DFT (LDA) predicts that orthorhombic ZrPd2Al (space group Immm) has a density of states within about 0.4 eV of the Fermi energy of 0.586 states/eV per atom.
BEEF-vdW gives Fr2PdPtO4 (space group Amm2) a density of states within about 0.4 eV of the Fermi energy of 0.761 states/eV per atom.
DFT-PBEsol gives LaTaNbRu3 (space group I4/mmm) a density of states within about 0.4 eV of the Fermi energy of 0.648 states/eV per atom, a G_Hill of 67.48 GPa, a Young's modulus E in the Hill approximation of 178.8 GPa, a max. Γ phonon freq. (computed cell) of 239.7 cm⁻¹, a Poisson's ratio (Hill) of 0.325 and a longitudinal wave velocity of the polycrystalline aggregate of 4.792 km/s.
DFT-PBEsol gives tetragonal YTaAs (space group I4/mmm) (remark: doubtful) a density of states within about 0.4 eV of the Fermi energy of 0.605 states/eV per atom.
r2SCAN+rVV10 predicts that CsCl-type RuSi has a density of states within about 0.4 eV of the Fermi energy of 0.134 states/eV per atom.
DFT-r2SCAN predicts that tetragonal Zr4Hf3TiGe4 (space group I-42m) has a density of states within about 0.4 eV of the Fermi energy of 0.681 states/eV per atom.
optB88-vdW gives tetragonal Hf4TaW3Si4 (space group I-42m) (-1.5% (001) biaxial strain) (remark: doubtful) a density of states within about 0.4 eV of the Fermi energy of 0.444 states/eV per atom.
DFT (LDA) gives trigonal TiMo3S2Se6 (space group P3m1) (-3% (0001) biaxial strain) a density of states within about 0.4 eV of the Fermi energy of 0.196 states/eV per atom.
r2SCAN+SOC gives CoPd3Si8 (space group Cmmm) a density of states within about 0.4 eV of the Fermi energy of 0.215 states/eV per atom.
HSE12s predicts that tetragonal NiIn2 (space group I4/mcm) has a density of states within about 0.4 eV of the Fermi energy of 0.349 states/eV per atom.
DFT-HSE06 predicts that trigonal Pt4S5Te3 (space group P3m1) has a density of states within about 0.4 eV of the Fermi energy of 0.149 states/eV per atom.
optB86b-vdW gives tetragonal Rh2PtAl3 (space group P4/mmm) a density of states within about 0.4 eV of the Fermi energy of 0.428 states/eV per atom.
DFT-r2SCAN gives rhombohedral Cd5Sn3Se8 (space group R-3m) (+3% (0001) biaxial strain) a density of states within about 0.4 eV of the Fermi energy of 0.138 states/eV per atom, a ΔE vs. the undeformed cell of 12.40 meV atom⁻¹ and an average in-plane normal stress (+ tensile, − compressive) of 2.637 GPa.
TM predicts that rock-salt ScS (space group Fm-3m) has a density of states within about 0.4 eV of the Fermi energy of 0.510 states/eV per atom.
DFT-PBEsol gives orthorhombic AgGaSe2 (space group Pmn2_1) (at the lattice parameters of InGaSe2) a density of states within about 0.4 eV of the Fermi energy of 0.389 states/eV per atom.
DFT-r2SCAN predicts that orthorhombic BaCd2Sb2 (space group Fmmm) has a density of states within about 0.4 eV of the Fermi energy of 0.066 states/eV per atom and a max. Γ phonon freq. (computed cell) of 146.3 cm⁻¹.
HISS predicts that hexagonal BaSrMg4Ag6 (space group P6/mmm) has a density of states within about 0.4 eV of the Fermi energy of 0.390 states/eV per atom.
DFT-PBEsol predicts that monoclinic LaZnHfAs3 (space group P2_1/m) has a density of states within about 0.4 eV of the Fermi energy of 0.153 states/eV per atom, a G_Hill of 43.55 GPa, a Young's modulus E in the Hill approximation of 108.8 GPa, a Poisson's ratio (Hill) of 0.249, a longitudinal wave velocity of the polycrystalline aggregate of 4.132 km/s and a v_t (polycrystal) of 2.388 km/s.
DFT (LDA) gives tetragonal ScMo5 (space group P4/mmm) a density of states within about 0.4 eV of the Fermi energy of 0.806 states/eV per atom.
DFT-r2SCAN predicts that orthorhombic BaZnSn (space group Cmcm) has a density of states within about 0.4 eV of the Fermi energy of 0.286 states/eV per atom.
HISS predicts that NiAs-type AlAs (space group P63/mmc) (remark: doubtful) has a density of states within about 0.4 eV of the Fermi energy of 0.136 states/eV per atom.
optPBE-vdW gives Cd2RuZn3 (space group R-3m) a density of states within about 0.4 eV of the Fermi energy of 0.415 states/eV per atom.
DFT-HSE06 predicts that Ga2Al4N5P (space group P3m1) (+2.25% biaxial strain in the (11-20) plane) has a density of states within about 0.4 eV of the Fermi energy of 0.034 states/eV per atom, a ΔE vs. the undeformed cell of 12.81 meV atom⁻¹ and an average in-plane normal stress (+ tensile, − compressive) of 7.606 GPa.
HISS gives IrAuSn4 (space group P4/mmm) a density of states within about 0.4 eV of the Fermi energy of 0.321 states/eV per atom.
AM05 predicts that monoclinic In6BiSbTe4 (space group C2/m) has a density of states within about 0.4 eV of the Fermi energy of 0.360 states/eV per atom.
DFT-r2SCAN gives Zr8Co2NiPt (space group P422) a density of states within about 0.4 eV of the Fermi energy of 1.157 states/eV per atom.
MS2 predicts that monoclinic Pb3Sn2HgTe6 (space group C2/m) has a density of states within about 0.4 eV of the Fermi energy of 0.277 states/eV per atom.
DFT-PBEsol gives W3NbSi8 (space group P4/mmm) a density of states within about 0.4 eV of the Fermi energy of 0.195 states/eV per atom, a G_Hill of 180.5 GPa, a Young's modulus E in the Hill approximation of 425.1 GPa, a C11 of 375.7 GPa, a C12 of 154.0 GPa and a C13 of 101.8 GPa.
DFT-PBEsol predicts that orthorhombic Hf3TaPt8 (space group Immm) has a density of states within about 0.4 eV of the Fermi energy of 0.546 states/eV per atom, a G_Hill of 66.68 GPa, a Young's modulus E in the Hill approximation of 182.3 GPa, a max. Γ phonon freq. (computed cell) of 167.6 cm⁻¹, a Poisson's ratio (Hill) of 0.367 and a longitudinal wave velocity of the polycrystalline aggregate of 4.089 km/s.
DFT-PBEsol predicts that cubic ZnCd3S4 (space group Pm-3m) (remark: doubtful) has a density of states within about 0.4 eV of the Fermi energy of 0.233 states/eV per atom.
rVV10 gives orthorhombic ZrMoTe4 (space group Pmmn) a density of states within about 0.4 eV of the Fermi energy of 0.757 states/eV per atom.
DFT-PBEsol predicts that tetragonal La3LuNa4O4 (space group I4mm) has a density of states within about 0.4 eV of the Fermi energy of 0.440 states/eV per atom, a G_Hill of 15.10 GPa, a Young's modulus E in the Hill approximation of 36.21 GPa, a C11 of 75.58 GPa, a C12 of 4.22 GPa and a C13 of 11.73 GPa.